HCOOH* → COOH* + H* on Ru(10-15) already carrying 5.9 × 10¹⁴ C2H5/cm², A = 1.35 nm² | rev-vdW-DF2 (remark: not checked against measurements; the layer rearranges into a higher form than its reference, and a lower one may exist; the layer rearranges into a lower form than its reference; the layer has a lower arrangement that the search missed; the search may have missed a lower arrangement of the layer) | reaction energy (each species adsorbed separately) -0.71 eV
Ge(100)-(2×1) slab fully Cl-capped at the dimers, one Cl per dimer atom, etch step Br(g) → Br (on the site's own Ge), with none of the surface's bonds parted (the first reaction of Br• near the Ge-Ge dimer bond of (*Ge)2(*GeCl)GeCl), cell area 1.28 nm² | HSE06-D3(BJ)//r²SCAN+rVV10 (remark: not checked against measurements; its electronic state is in doubt; without the halogen atom's spin-orbit coupling) | reaction energy (from the separated reactants to the product) -0.79 eV